{"formula": "ordered LiTa0.75Nb0.25O3", "sg": "R3", "case": "W-for-Ta substitution", "xc": "r2SCAN, against HSE06's band edges", "donor energy level below the bottom of the conduction band [eV]": 0.96, "acceptor energy level E_A measured from the top of the valence band [eV]": 4.34, "deepest defect transition level, from the nearer of the VBM and CBM [eV]": 0.96}
{"formula": "Ti6GaC", "sg": "R-3", "case": "F interstitial defect", "xc": "r2SCAN", "F binding energy (one added atom) [eV]": 3.68, "relaxation volume of one F interstitial [Å³]": 7.3, "Δμ_tot of the cell upon incorporation of a single F atom [μB]": -1.29}
{"formula": "VMo5", "sg": "Cmmm", "xc": "LDA", "theoretical E_g [eV]": 0.00}
{"formula": "ScInO3", "sg": "Ibca", "xc": "r2SCAN", "volumetric mass density [g/cm³]": 5.51, "ΔE vs. competing phases [meV atom⁻¹]": 30, "cohesive energy (E_coh) [eV per atom]": 5.80}
{"formula": "ZrMnNi", "sg": "Amm2", "xc": "r2SCAN", "shear elastic modulus [GPa]": 75, "Young's modulus of elasticity [GPa]": 188}
{"formula": "CuInTe2", "sg": "I-42d", "case": "(101) face", "xc": "r2SCAN", "surface energy [J m⁻²]": 0.40}
{"formula": "Ga3Sb(NO2)4(NO3)16", "sg": "I-4", "xc": "HSE06+D3", "magnetic moment [μB per atom]": 0.00}
{"formula": "TiGeO4", "sg": "Cmmm", "case": "Au-for-Ti substitution", "xc": "r2SCAN, against HSE06's band edges", "donor energy level below the bottom of the conduction band [eV]": 1.15, "acceptor energy level E_A measured from the top of the valence band [eV]": 2.05, "deepest defect transition level, from the nearer of the VBM and CBM [eV]": 1.15}